reaction MoH2(EtCp)2(g) + 14 H2O2(g) → Mo(s) + 14 CO2(g) + 24 H2(g) / optB88-vdW//rev-vdW-DF2 (remark: this method missed its lab check, putting depositions too far uphill) / electronic reaction energy -35.27 eV / reaction free energy with each gas at 1 bar (200 °C) -52.67 eV / reaction free energy with each gas at 1 bar (300 °C) -55.37 eV / reaction free energy with each gas at 1 bar (400 °C) -58.11 eV